First-principles data

With r2SCAN+rVV10, we obtain for bis(ethylcyclopentadienyl)ruthenium adsorbed on a full inhibitor layer of butylphosphonic acid (bound by BuPO3H2 → PC4H10O3* + ½ H2; 5.4 per nm²) on bare Cu(111) slab (1.48 nm² supercell) (remark: not checked against measurements) an adsorption energy for molecular (undissociated) adsorption, negative if favourable of -0.60 eV.
With r2SCAN with semicore states, we obtain for an O atom (bonded to 1 In and 2 Ga at 1.90 to 2.06 Å) in amorphous InGaZnO_x (In/Ga/Zn molar ratio 2/2/1) (no defects, quench #3) (remark: such values missed their lab check; a learned potential made the glass) a ¹⁷O quadrupolar coupling constant C_Q of 5.61 MHz.
With a collision-limit estimate on PBE0-D3(BJ), we obtain for the gas-phase reaction AlH2(iBu) → AlH2 + iBu (remark: not checked against measurements) a log10 of an upper bound on the high-pressure rate constant in s⁻¹ at 200 °C of -15.2, a log10 of an upper bound on the high-pressure rate constant in s⁻¹ at 300 °C of -9.3 and a log10 of an upper bound on the high-pressure rate constant in s⁻¹ at 400 °C of -5.1.
Calculations on the ligand transfer Cl* + Zn(C2H5)2 → C2H5* + ZnCl(C2H5), which hands C2H5 to a top Co atom (originally bonded to 5 Cl) on CoCl2(10-14) (1.49 nm² surface cell) with r2SCAN+rVV10 yield a Bader atomic charge of the reacting cobalt atom in the transition-state structure of 1.14 e, a Bader atomic charge of the reacting chlorine atom in the transition-state structure of -0.64 e, a Bader atomic charge of the reacting zinc atom in the transition-state structure of 0.86 e and a Bader atomic charge of the reacting carbon atom in the transition-state structure of -0.40 e.
With r2SCAN-D4//ωB97X-D3(BJ), we obtain for the gas-phase dissociative electron attachment e⁻ + GaH2(SMe) → GaH2 + SMe⁻ (remark: not checked against measurements) a thermochemical reaction threshold ΔE(0 K) of 1.77 eV.
With rev-vdW-DF2, we obtain for the surface reaction Ru(CH2CHCHCH2)* + O* = Ru* + CH2CHCHCH2O* on the (0001) facet of Ru (remark: this method missed its lab check) an activation barrier with respect to the separately adsorbed reactants of 2.10 eV.
With HSE06 (relaxed in HSE06), we obtain for a-Ga2O3 with interstitial O (site where the 0 charge state forms a peroxide anion, each O coordinated to two Ga, at 1.92 and 2.08 Å for one O and 1.89 and 2.10 Å for the other) (remark: a learned potential made the glass; not checked against measurements, and a related check on crystals missed; one site in one model; includes a lasting rearrangement of the glass) a correlation energy U of -0.53 eV.
With PBE0-D3(BJ)/SMD//B3LYP-D4 with 12 explicit outer waters, we obtain for [Cr(H2O)6]³⁺(aq) + C2H8N2(aq) ⇌ [Cr(C2H8N2)(H2O)4]³⁺(aq) + 2 H2O (ligand, in any protonation state: ethylenediamine) (remark: the same calculation in ωB97M-V/SMD missed its lab check; the method's mean absolute error on like measurements is 2.2 log units; a structure keeps a stray imaginary mode) a log10 of the stability constant at 25 °C of 12.3.